Task: estimate the HSE06's gap, shifted by Allen-Heine-Cardona theory (r2SCAN) and a learned potential's expansion (of a structure that only it relaxed) result for zinc-blende ZnSe [F-43m].
Answer: 300 K electronic band gap with lattice vibrations treated in r²SCAN 2.25 eV

Q: What does HSE06's gap, shifted by Allen-Heine-Cardona theory (r2SCAN) and a learned potential's expansion (of a structure that only it relaxed) give for ZnAlAsSe [R3m, No. 160]?
A: The 300 K electronic band gap with lattice vibrations treated in r²SCAN is 2.21 eV.